- Sn3GeS2Se6 [P3m1]: r2SCAN+D3(BJ) mean electron effective mass 0.48 electron masses
- La4O4TeS [Cmmm], +1.6% biaxial strain in the (100) plane: r2SCAN+D4 static dielectric constant 45.7